{"formula": "strontium calcium sulfide SrCa₃S₄", "sg": "P4/mmm", "xc": "DFT-r2SCAN", "remark": "doubtful", "me* [m_e]": 0.42}